β-SbO<sub>2</sub> (C2/c) was studied in DFT (r2SCAN), where its root-mean-square displacement of Sb along one axis at 298 K equals 0.065 Å and its root-mean-square displacement of O along one axis at 298 K equals 0.080 Å. Within r²SCAN+rVV10, SnSiS<sub>3</sub> (P2<sub>1</sub>/c) is found to have a root-mean-square displacement of Sn along one axis at 298 K of 0.145 Å, a root-mean-square displacement of Si along one axis at 298 K of 0.108 Å and a root-mean-square displacement of S along one axis at 298 K of 0.124 Å. Within r²SCAN+rVV10, Zn<sub>3</sub>TeSe<sub>2</sub> (Cc) is found to have a root-mean-square displacement of Zn along one axis at 298 K of 0.116 Å, a root-mean-square displacement of Te along one axis at 298 K of 0.100 Å and a root-mean-square displacement of Se along one axis at 298 K of 0.099 Å. Within r²SCAN+U, A-phase VO<sub>2</sub> (P4/ncc) is found to have a root-mean-square displacement of V along one axis at 298 K of 0.063 Å and a root-mean-square displacement of O along one axis at 298 K of 0.083 Å. Within DFT (r2SCAN), Cs<sub>2</sub>AgPbF<sub>6</sub> (Fm-3m) is found to have a root-mean-square displacement of Cs along one axis at 298 K of 0.149 Å, a root-mean-square displacement of Ag along one axis at 298 K of 0.106 Å, a root-mean-square displacement of Pb along one axis at 298 K of 0.109 Å and a root-mean-square displacement of F along one axis at 298 K of 0.174 Å. Within DFT (r2SCAN), Rb<sub>4</sub>Mg<sub>3</sub>H<sub>10</sub> (Cmce) is found to have a root-mean-square displacement of Rb along one axis at 298 K of 0.145 Å, a root-mean-square displacement of Mg along one axis at 298 K of 0.114 Å and a root-mean-square displacement of H along one axis at 298 K of 0.183 Å. Pb<sub>2</sub>ZrTiO<sub>6</sub> (P4mm) was studied in DFT (r2SCAN), where its root-mean-square displacement of Pb along one axis at 298 K equals 0.114 Å, its root-mean-square displacement of Zr along one axis at 298 K equals 0.066 Å, its root-mean-square displacement of Ti along one axis at 298 K equals 0.072 Å and its root-mean-square displacement of O along one axis at 298 K equals 0.102 Å. HoRe2 (P63/mmc) was studied in DFT (r2SCAN), where its root-mean-square displacement of Ho along one axis at 298 K equals 0.067 Å and its root-mean-square displacement of Re along one axis at 298 K equals 0.064 Å. AgGeTeO6 (C2/c) was studied in DFT (r2SCAN), where its root-mean-square displacement of Ag along one axis at 298 K equals 0.079 Å, its root-mean-square displacement of Ge along one axis at 298 K equals 0.069 Å, its root-mean-square displacement of Te along one axis at 298 K equals 0.065 Å and its root-mean-square displacement of O along one axis at 298 K equals 0.083 Å. Within DFT (r2SCAN), BiNiIO6 (P-31c) is found to have a root-mean-square displacement of Bi along one axis at 298 K of 0.079 Å, a root-mean-square displacement of Ni along one axis at 298 K of 0.072 Å, a root-mean-square displacement of I along one axis at 298 K of 0.060 Å and a root-mean-square displacement of O along one axis at 298 K of 0.089 Å. Within DFT (r2SCAN), Ca2ZrSnO6 (R3) is found to have a root-mean-square displacement of Ca along one axis at 298 K of 0.083 Å, a root-mean-square displacement of Zr along one axis at 298 K of 0.058 Å, a root-mean-square displacement of Sn along one axis at 298 K of 0.055 Å and a root-mean-square displacement of O along one axis at 298 K of 0.082 Å. Ba4CaCu3O9 (Pm-3n) was studied in DFT (r2SCAN), where its root-mean-square displacement of Ba along one axis at 298 K equals 0.082 Å, its root-mean-square displacement of Ca along one axis at 298 K equals 0.068 Å, its root-mean-square displacement of Cu along one axis at 298 K equals 0.073 Å and its root-mean-square displacement of O along one axis at 298 K equals 0.105 Å. Within DFT (r2SCAN), Ca<sub>2</sub>ZnN<sub>2</sub> (I4/mmm) is found to have a root-mean-square displacement of Ca along one axis at 298 K of 0.079 Å, a root-mean-square displacement of Zn along one axis at 298 K of 0.085 Å and a root-mean-square displacement of N along one axis at 298 K of 0.085 Å. CaNb2O6 (C2/m) was studied in DFT (r2SCAN), where its root-mean-square displacement of Ca along one axis at 298 K equals 0.093 Å, its root-mean-square displacement of Nb along one axis at 298 K equals 0.065 Å and its root-mean-square displacement of O along one axis at 298 K equals 0.092 Å. Lu2CCl2 (R-3m) was studied in r²SCAN+rVV10, where its root-mean-square displacement of Lu along one axis at 298 K equals 0.070 Å, its root-mean-square displacement of C along one axis at 298 K equals 0.076 Å and its root-mean-square displacement of Cl along one axis at 298 K equals 0.089 Å. Within DFT (r2SCAN), Ag<sub>2</sub>CdO<sub>4</sub> (I4<sub>1</sub>/amd) is found to have a root-mean-square displacement of Ag along one axis at 298 K of 0.101 Å, a root-mean-square displacement of Cd along one axis at 298 K of 0.116 Å and a root-mean-square displacement of O along one axis at 298 K of 0.116 Å. Within DFT (r2SCAN), Y2NCl3 (Pbcn) is found to have a root-mean-square displacement of Y along one axis at 298 K of 0.084 Å, a root-mean-square displacement of N along one axis at 298 K of 0.085 Å and a root-mean-square displacement of Cl along one axis at 298 K of 0.126 Å. Within DFT (r2SCAN), Na<sub>2</sub>Al(OH)<sub>4</sub>Cl (P4/nmm) is found to have a root-mean-square displacement of Na along one axis at 298 K of 0.136 Å, a root-mean-square displacement of Al along one axis at 298 K of 0.102 Å, a root-mean-square displacement of O along one axis at 298 K of 0.123 Å, a root-mean-square displacement of H along one axis at 298 K of 0.187 Å and a root-mean-square displacement of Cl along one axis at 298 K of 0.132 Å. Within r²SCAN+U, NiCoFeF<sub>6</sub> (P4<sub>2</sub>nm) is found to have a root-mean-square displacement of Ni along one axis at 298 K of 0.077 Å, a root-mean-square displacement of Co along one axis at 298 K of 0.079 Å, a root-mean-square displacement of Fe along one axis at 298 K of 0.080 Å and a root-mean-square displacement of F along one axis at 298 K of 0.105 Å. Within DFT (r2SCAN), Ba<sub>7</sub>Ga(BO<sub>3</sub>)<sub>6</sub> (R-3) is found to have a root-mean-square displacement of Ba along one axis at 298 K of 0.103 Å, a root-mean-square displacement of Ga along one axis at 298 K of 0.083 Å, a root-mean-square displacement of B along one axis at 298 K of 0.091 Å and a root-mean-square displacement of O along one axis at 298 K of 0.109 Å. AuSiAs (C2) was studied in DFT (r2SCAN), where its root-mean-square displacement of Au along one axis at 298 K equals 0.081 Å, its root-mean-square displacement of Si along one axis at 298 K equals 0.082 Å and its root-mean-square displacement of As along one axis at 298 K equals 0.081 Å. Within DFT (r2SCAN), Sc<sub>5</sub>Ge<sub>4</sub> (Pnma) is found to have a root-mean-square displacement of Sc along one axis at 298 K of 0.085 Å and a root-mean-square displacement of Ge along one axis at 298 K of 0.083 Å. La<sub>2</sub>Pt<sub>2</sub>O<sub>7</sub> (Fd-3m) was studied in DFT (r2SCAN), where its root-mean-square displacement of La along one axis at 298 K equals 0.074 Å, its root-mean-square displacement of Pt along one axis at 298 K equals 0.050 Å and its root-mean-square displacement of O along one axis at 298 K equals 0.076 Å. ordered Hg<sub>0.25</sub>Zn<sub>0.75</sub>S (Pmn2<sub>1</sub>) was studied in DFT (r2SCAN), where its root-mean-square displacement of Hg along one axis at 298 K equals 0.136 Å, its root-mean-square displacement of Zn along one axis at 298 K equals 0.109 Å and its root-mean-square displacement of S along one axis at 298 K equals 0.098 Å.